Simulation summary

Calculations on Sr2ZrTiO6 (space group Amm2) with GGA-PBE (remark: doubtful) yield an electron effective mass m* of 0.80 m0.
With vdW-DF2, we obtain for Zr2PbSrO6 (space group I-42m, #121) (remark: doubtful) an electron effective mass m* of 0.53 m0.
Calculations on YGe2SbTe5 (space group P3m1, #156) (at 4 GPa) with LDA yield an electron effective mass m* of 0.16 m0.
Calculations on ordered GeS0.25Se0.75 (space group Pm, #6) (at 4 GPa) with LDA (remark: doubtful: the gap is so narrow that the bands may be inverted) yield an electron effective mass m* of 0.16 m0.